RhNiAl2 [P4/mmm, tetragonal], -3.6% biaxial (001) strain at constant perpendicular cell length by PET-OMat-S (machine-learned potential) (remark: without LO-TO splitting) => maximum zone-center phonon frequency (no LO-TO splitting) 422 cm⁻¹
TaNbO5 [Pm, monoclinic], under biaxial strain of -2% in the (001) plane by DFT (PBEsol) => volume per atom 13.4 Å^3/atom